Simulation summary

| Crystal | Space group | System | Theory | Remark | Principal ¹⁷O hyperfine value (smallest in size) [MHz] | Principal ¹⁷O hyperfine value (middle in size) [MHz] | Principal ¹⁷O hyperfine value (largest in size) [MHz] | Core-polarization part of the isotropic ¹⁷O hyperfine coupling [MHz] |
|---|---|---|---|---|---|---|---|---|
| m-hafnium oxide | - | W replacing Hf next to C replacing O, charge -1, spin 1/2, on the O site with 4 Hf at a mean 2.20 Å, about C1 symmetry, nucleus: O with 3 Hf at 2.06 to 2.10 Å and 1 W at 2.71 Å, 2.71 Å from the atom with the most spin | HSE | - | -15.8 | -15.9 | -27.2 | 2.67 |
| B1 magnesium oxide | - | vanadium replacing Mg, charge 0, spin 3/2, about Oh symmetry, nucleus: O with 5 Mg at 2.08 to 2.11 Å and 1 V at 2.14 Å, 2.14 Å from the atom with the most spin, mean of 6 alike | HSE | - | 0.24 | 0.24 | 3.12 | 0.73 |
| rutile titanium dioxide | - | Fe replacing Ti, charge -1, spin 5/2, about D2h symmetry, nucleus: O with 2 Ti at 1.90 to 1.92 Å and 1 Fe at 2.00 Å, 2.0 Å from the atom with the most spin, mean of 4 alike | HSE | - | -7.99 | -9.15 | -15.4 | 2.81 |
| tetragonal SrTiO3 | I4/mcm | Mo on Ti's site, charge +1, spin 1/2, about C1 symmetry, nucleus: O with 1 Mo at 1.94 Å, 1 Ti at 2.02 Å and 2 Sr at 2.72 to 2.76 Å, 1.94 Å from the atom with the most spin | HSE | some of the distortion may be the host's own | 7.26 | 9.39 | -19.4 | 6.00 |
| wurtzite zinc oxide | P6_3mc, No. 186 | Mg replacing Zn next to Cu replacing Zn, charge +1, spin 1, about C1 symmetry, nucleus: O with 1 Cu at 1.89 Å, 1 Mg at 1.97 Å and 2 Zn at 2.03 to 2.04 Å, 1.89 Å from the atom with the most spin | HSE | - | 2.43 | -6.19 | -31.4 | 11.6 |
| HfSiO4 (hafnium silicate) | I4_1/amd, No. 141 | Sn replacing Hf, charge +1, spin 1/2, about C1 symmetry, nucleus: O with 1 Si at 1.61 Å, 1 Sn at 2.22 Å and 1 Hf at 2.26 Å, 2.52 Å from the atom with the most spin | HSE | - | 5.11 | 5.41 | -19.9 | 6.97 |
| monoclinic ZrO2 | P21/c | Ca on Zr's site next to a vacancy of O, charge +1, spin 1/2, on the O site with 3 Zr at a mean 2.09 Å, about C1 symmetry, nucleus: O with 3 Zr at 2.03 to 2.17 Å, 2.96 Å from the atom with the most spin | HSE | this charge is never the stable one | 0.54 | 0.91 | -10.2 | 2.96 |
| ZrSiO4 | I41/amd | F on O's site next to N on O's site, charge +1, spin 1/2, about Cs symmetry, nucleus: O with 1 Si at 1.62 Å and 2 Zr at 2.13 to 2.28 Å, 2.85 Å from the atom with the most spin, mean of 2 alike | HSE | - | 0.30 | 0.42 | -6.87 | 1.72 |
| HfZrO4 (HZO) | Pc, No. 7 | Ta replacing Hf next to Al replacing Hf, polar orthorhombic phase, Hf and Zr in alternate (001) planes, charge -1, spin 1/2, about C1 symmetry, nucleus: O with 1 Ta at 2.11 Å, 2 Zr at 2.13 to 2.27 Å and 1 Hf at 2.27 Å, 2.11 Å from the atom with the most spin | HSE | - | 4.50 | 5.42 | -5.48 | 1.19 |
| α-alumina | - | N replacing O next to Ge replacing Al, charge -1, spin 1/2, about C1 symmetry, nucleus: O with 3 Al at 1.82 to 1.95 Å and 1 Ge at 2.21 Å, 2.21 Å from the atom with the most spin | HSE | this charge is never the stable one | -46.3 | -46.3 | -72.8 | 6.29 |
| β-Ga2O3 | C2/m | N on O's site next to S on O's site, charge 0, spin 1/2, on the O site with 3 Ga at a mean 1.91 Å and the O site with 3 Ga at a mean 1.87 Å, about C1 symmetry, nucleus: O with 3 Ga at 1.85 to 1.97 Å, 2.64 Å from the atom with the most spin | HSE | this charge is never the stable one | -11.8 | -11.8 | -43.0 | 8.51 |
| hexagonal La2O3 | P-3m1 | Fe on La's site, charge +3, spin 2, about C1 symmetry, nucleus: O with 5 La at 2.61 to 2.81 Å and 4 O at 2.87 to 2.95 Å, 3.43 Å from the atom with the most spin | HSE | this charge is never the stable one; a lower, rearranged state exists | 21.8 | 22.1 | -74.9 | 27.7 |
| InGaZnO4 (IGZO) | P2/m, No. 10 | In monovacancy next to W replacing In, Ga and Zn ordered in rows, charge -1, spin 1/2, on the In site with 6 O at a mean 2.19 Å and the In site with 6 O at a mean 2.19 Å, about C1 symmetry, nucleus: O with 1 W at 2.03 Å, 1 Zn at 2.03 Å and 2 In at 2.21 to 2.27 Å, 2.03 Å from the atom with the most spin | HSE | sensitive to the k-mesh | 3.97 | 5.49 | -13.2 | 2.79 |
| cubic yttrium oxide | Ia-3, No. 206 | Hf replacing Y next to F replacing O, charge -1, spin 1/2, on the Y site with 6 O at a mean 2.28 Å, about C1 symmetry, nucleus: O with 4 Y at 2.22 to 2.30 Å, 4.07 Å from the atom with the most spin | HSE | - | -13.2 | -13.8 | -24.9 | 2.36 |
| C | Fd-3m | Al on C's site next to O on C's site, charge 0, spin 1/2, about Cs symmetry, nucleus: O with 2 C at 1.45 Å and 1 Al at 1.71 Å, part of the defect, 2.09 Å from the atom with the most spin | HSE | - | -166 | -167 | -205 | 7.50 |
| rutile GeO2 | P42/mnm | Cu on Ge's site, charge 0, spin 3/2, about Cs symmetry, nucleus: O with 2 Ge at 1.82 to 1.87 Å and 1 Cu at 1.94 Å, 1.94 Å from the atom with the most spin | HSE | - | -12.5 | -13.3 | -35.7 | 6.09 |